Simulation summary

CdHgS₂ (cadmium mercury sulfide) [I4̄2d], (110) slab, film thickness 8.3 Å by TASK => calculated minimum vertical band gap 2.126 eV